Computed values

Calculations on La substituting for Ca (next to 1 Ca, 12 Pt and 3 Sr) in SrCa3Pt8 [Cm] (1 in 9) with r²SCAN yield a lattice constant a of 9.441 Å, a b lattice parameter of 5.450 Å, a unit-cell edge length c of 9.448 Å, an average distance from the dopant site to its 16 nearest neighbors of 3.263 Å and a change in average atomic volume of 0.582 %. With HSE06, we obtain for a K-for-Cs substitution (K(Cs)) (14-fold site) in Cs5CuAs2 [R-3m] (substituted fraction x = 1/20) a lattice constant a of 6.247 Å, a unit-cell edge length c of 28.09 Å, an average distance from the dopant site to its 14 nearest neighbors of 4.032 Å and a change in average atomic volume of -0.606 %. With r²SCAN, we obtain for a Sb-for-Se substitution (Sb(Se)) (site 4 of 4) in Mg3Pb4S3Se4 [Cm] (substituted fraction x = 1/12) a lattice constant a of 7.026 Å, a b lattice parameter of 4.056 Å, a unit-cell edge length c of 24.16 Å, an average distance from the dopant site to its 6 nearest neighbors of 2.992 Å and a change in average atomic volume of 0.768 %. Calculations on Y2Ni2Sn [Immm] with r²SCAN yield a lattice constant a of 4.260 Å, a b lattice parameter of 5.599 Å, a unit-cell edge length c of 8.317 Å, a crystallographic density D_x of 6.928 g cm⁻³, an average distance from each atom to its closest neighbor of 2.664 Å and a minimum interatomic distance of 2.372 Å. With r²SCAN, we obtain for GeSi6C [Amm2] a lattice constant a of 3.669 Å, a b lattice parameter of 7.402 Å and a unit-cell edge length c of 10.43 Å. With r²SCAN, we obtain for W substituting for Al (11-fold site) in Pt2Al3 [P-3m1] (1 in 27) a lattice constant a of 4.215 Å, a unit-cell edge length c of 5.206 Å, an average distance from the dopant site to its 11 nearest neighbors of 2.816 Å and a change in average atomic volume of 0.529 %. With r²SCAN, we obtain for a Hg-for-Ga substitution (Hg(Ga)) in TaPd9Ga2 [P4/mmm] (substituted fraction x = 1/8) a lattice constant a of 3.916 Å, a unit-cell edge length c of 11.74 Å, an average distance from the dopant site to its 12 nearest neighbors of 2.841 Å and a change in average atomic volume of 0.931 %. Calculations on Pt6AuGa [P4/mmm] with r²SCAN yield a lattice constant a of 3.948 Å and a unit-cell edge length c of 7.889 Å.